Nb₃Li₂O₆ (P3̄1m) by DFT-r2SCAN => mean surface energy of the equilibrium shape 0.70 J/m², share of the equilibrium shape on its main form of face 65 %, flatness of the equilibrium shape 3.74, elongation of the equilibrium shape 1, sphericity of the equilibrium shape 0.68, formation energy of a 5 nm particle -2.504 eV per atom
Li6Ca2Ir6As7 (P-6), face: (0 0 1) by r2SCAN+rVV10 => mean surface energy of the equilibrium shape 1.16 J/m², flatness of the equilibrium shape 1.1, elongation of the equilibrium shape 1, sphericity of the equilibrium shape 0.95, formation energy of a 5 nm particle -0.475 eV per atom, share of the equilibrium shape on {0001} 4 %
Ru₄Sr₃O₁₆ (P4̄) by DFT-r2SCAN (remark: with most of the surface rearranged) => mean surface energy of the equilibrium shape 0.35 J/m², share of the equilibrium shape on its main form of face 53 %, flatness of the equilibrium shape 1.45, elongation of the equilibrium shape 1, sphericity of the equilibrium shape 0.90, formation energy of a 5 nm particle -1.507 eV per atom
PtNiBa₂O₆ (P2₁/m) by r2SCAN+U => mean surface energy of the equilibrium shape 0.78 J/m², share of the equilibrium shape on its main form of face 48 %, flatness of the equilibrium shape 1.01, elongation of the equilibrium shape 2.8, sphericity of the equilibrium shape 0.81, formation energy of a 5 nm particle -1.741 eV per atom
Mn4Fe10Hg3 (P-4m2) by DFT-r2SCAN => mean surface energy of the equilibrium shape 0.79 J/m², share of the equilibrium shape on its main form of face 64 %, elongation of the equilibrium shape 1
Pd₈Fe (I4/mmm) by DFT-r2SCAN => mean surface energy of the equilibrium shape 1.65 J/m², share of the equilibrium shape on its main form of face 56 %, flatness of the equilibrium shape 1, elongation of the equilibrium shape 1.04, sphericity of the equilibrium shape 0.94, formation energy of a 5 nm particle 0.089 eV per atom
L12 Pt₃Hf (Pm3̄m) by DFT-r2SCAN => mean surface energy of the equilibrium shape 2.02 J/m², flatness of the equilibrium shape 1, elongation of the equilibrium shape 1, sphericity of the equilibrium shape 0.91, formation energy of a 5 nm particle -0.877 eV per atom
HfTa2VPbB4 (Immm) by DFT-r2SCAN => mean surface energy of the equilibrium shape 0.47 J/m², share of the equilibrium shape on its main form of face 87 %, flatness of the equilibrium shape 11.63, elongation of the equilibrium shape 1.2, sphericity of the equilibrium shape 0.39
Y₁₄LiNaSi₁₆ (Pmm2) by DFT-r2SCAN => mean surface energy of the equilibrium shape 0.57 J/m², share of the equilibrium shape on its main form of face 65 %, flatness of the equilibrium shape 3.45, elongation of the equilibrium shape 1.27, sphericity of the equilibrium shape 0.67, formation energy of a 5 nm particle -0.654 eV per atom
NiAs-type BaO by DFT-r2SCAN => mean surface energy of the equilibrium shape 0.68 J/m², share of the equilibrium shape on its main form of face 42 %, flatness of the equilibrium shape 1, elongation of the equilibrium shape 1.01, sphericity of the equilibrium shape 0.96, formation energy of a 5 nm particle -2.636 eV per atom
ZrCl4 (P21212) by r2SCAN+rVV10 => mean surface energy of the equilibrium shape 0.18 J/m², share of the equilibrium shape on its main form of face 39 %, flatness of the equilibrium shape 1.89, elongation of the equilibrium shape 1.25, sphericity of the equilibrium shape 0.85, formation energy of a 5 nm particle -2.084 eV per atom
Ti19N20 (Cmmm) by DFT-r2SCAN => mean surface energy of the equilibrium shape 0.86 J/m², share of the equilibrium shape on its main form of face 58 %, flatness of the equilibrium shape 2.8, elongation of the equilibrium shape 1, sphericity of the equilibrium shape 0.71, formation energy of a 5 nm particle -1.778 eV per atom
Sc₁₇KSe₂₅ (Cm) by DFT-r2SCAN => mean surface energy of the equilibrium shape 0.20 J/m², share of the equilibrium shape on its main form of face 74 %, flatness of the equilibrium shape 5.8, elongation of the equilibrium shape 1.02, sphericity of the equilibrium shape 0.56, formation energy of a 5 nm particle -1.850 eV per atom
Pd₁₇Se₂ (Amm2) by DFT-r2SCAN (remark: with most of the surface rearranged) => mean surface energy of the equilibrium shape 0.76 J/m², share of the equilibrium shape on its main form of face 56 %, flatness of the equilibrium shape 3.12, elongation of the equilibrium shape 1.03, sphericity of the equilibrium shape 0.75, formation energy of a 5 nm particle 0.067 eV per atom
GeO₂ (I4/m) by DFT-r2SCAN => mean surface energy of the equilibrium shape 0.73 J/m², share of the equilibrium shape on its main form of face 75 %, flatness of the equilibrium shape 1, elongation of the equilibrium shape 2.08, sphericity of the equilibrium shape 0.81, formation energy of a 5 nm particle -1.675 eV per atom
SnCaAs (P4/nmm) by r2SCAN+rVV10 => mean surface energy of the equilibrium shape 0.54 J/m², share of the equilibrium shape on its main form of face 62 %, flatness of the equilibrium shape 1.23, elongation of the equilibrium shape 1, formation energy of a 5 nm particle -0.745 eV per atom
Ag₆Ba₅C₃₂ (P2/m) by r2SCAN+rVV10 => mean surface energy of the equilibrium shape 0.77 J/m², share of the equilibrium shape on its main form of face 69 %, flatness of the equilibrium shape 5.48, elongation of the equilibrium shape 1.04, sphericity of the equilibrium shape 0.60, formation energy of a 5 nm particle 0.056 eV per atom
Zr₆CuBi₆S₁₉Cl₅ (P2₁/m) by r2SCAN+rVV10 (remark: with most of the surface rearranged) => mean surface energy of the equilibrium shape 0.31 J/m², share of the equilibrium shape on its main form of face 32 %, flatness of the equilibrium shape 1.16, elongation of the equilibrium shape 2.53, sphericity of the equilibrium shape 0.80, formation energy of a 5 nm particle -1.136 eV per atom
In₂RbCsSb₂Te₂ (P1̄) by r2SCAN+rVV10 => mean surface energy of the equilibrium shape 0.28 J/m², share of the equilibrium shape on its main form of face 30 %, flatness of the equilibrium shape 1.15, elongation of the equilibrium shape 1.83, sphericity of the equilibrium shape 0.85, formation energy of a 5 nm particle -0.567 eV per atom
In₂MgN₂ (P6₃/mmc) by DFT-r2SCAN => mean surface energy of the equilibrium shape 1.31 J/m², share of the equilibrium shape on its main form of face 52 %, flatness of the equilibrium shape 1, elongation of the equilibrium shape 1.43, sphericity of the equilibrium shape 0.93, formation energy of a 5 nm particle -0.203 eV per atom
Tl3Si26 (P3m1) by r2SCAN+rVV10 => mean surface energy of the equilibrium shape 0.75 J/m², share of the equilibrium shape on its main form of face 67 %, flatness of the equilibrium shape 3.86, elongation of the equilibrium shape 1, formation energy of a 5 nm particle 0.222 eV per atom
NiLa₂Si (Amm2) by DFT-r2SCAN => mean surface energy of the equilibrium shape 0.92 J/m², share of the equilibrium shape on its main form of face 27 %, flatness of the equilibrium shape 1.24, elongation of the equilibrium shape 1.02, sphericity of the equilibrium shape 0.92, formation energy of a 5 nm particle -0.389 eV per atom
Hg₄Hf₆C₅ (P3̄m1) by DFT-r2SCAN => mean surface energy of the equilibrium shape 0.95 J/m², share of the equilibrium shape on its main form of face 57 %, flatness of the equilibrium shape 2.72, elongation of the equilibrium shape 1, sphericity of the equilibrium shape 0.73, formation energy of a 5 nm particle -0.610 eV per atom
V₃B₄S (P6̄m2) by DFT-r2SCAN => mean surface energy of the equilibrium shape 1.50 J/m², flatness of the equilibrium shape 2.08, elongation of the equilibrium shape 1, sphericity of the equilibrium shape 0.85, formation energy of a 5 nm particle -0.707 eV per atom
CsMgSb (P4/nmm) by r2SCAN+rVV10 => mean surface energy of the equilibrium shape 0.31 J/m², share of the equilibrium shape on its main form of face 53 %, flatness of the equilibrium shape 2.75, elongation of the equilibrium shape 1, sphericity of the equilibrium shape 0.79, formation energy of a 5 nm particle -0.651 eV per atom
Hf10Ge4Si8SbTe (Pmm2) by DFT-r2SCAN => mean surface energy of the equilibrium shape 0.65 J/m², share of the equilibrium shape on its main form of face 71 %, flatness of the equilibrium shape 4.74, elongation of the equilibrium shape 1, sphericity of the equilibrium shape 0.63, formation energy of a 5 nm particle -0.563 eV per atom
W₄Nb₄Ta₁₄CsAs₄ (P4/mmm) by DFT-r2SCAN => mean surface energy of the equilibrium shape 0.64 J/m², share of the equilibrium shape on its main form of face 77 %, flatness of the equilibrium shape 6.75, elongation of the equilibrium shape 1, formation energy of a 5 nm particle -0.086 eV per atom
cubic TiSrO₃ by r2SCAN+U+rVV10 => mean surface energy of the equilibrium shape 1.51 J/m², share of the equilibrium shape on its main form of face 46 %, flatness of the equilibrium shape 1, elongation of the equilibrium shape 1, sphericity of the equilibrium shape 0.98, formation energy of a 5 nm particle -3.345 eV per atom
Sr2Pt2Al (Immm) by DFT-r2SCAN => mean surface energy of the equilibrium shape 0.79 J/m², share of the equilibrium shape on its main form of face 32 %, flatness of the equilibrium shape 1.26, elongation of the equilibrium shape 1.06, sphericity of the equilibrium shape 0.94, formation energy of a 5 nm particle -0.792 eV per atom